Calculated properties

| Formula | Space group | System | Theory | Result |
|---|---|---|---|---|
| Ba2ZnO3 | Immm | - | r2SCAN meta-GGA | ΔH_f -2.11 eV per atom |
| Mg3AgCu2 | P4/mmm | - | DFT (PBEsol) | electronic DOS in a window of about ±0.2 eV centered on the Fermi energy 0.302 states/eV per atom; modulus of rigidity (Hill average) 31.34 GPa; VRH Young's modulus 82.56 GPa; single-crystal elastic constant C11 88.53 GPa; single-crystal elastic constant C12 72.75 GPa; single-crystal elastic constant C13 65.58 GPa |
| pyrite-type SiN2 | - | +1% [111] uniaxial strain | N12 | minimum optical phonon frequency ω_min at the Γ point (imaginary modes negative) 414.2 1/cm; direction-averaged optical dielectric constant 5.429; isotropically averaged refractive index n(λ → ∞) 2.330; signed birefringence (n_ε − n_ω) 0.015 |
| V3Mo2Rh | P4/mmm | - | HSE06 hybrid DFT | calculated energy band gap 0.00 eV |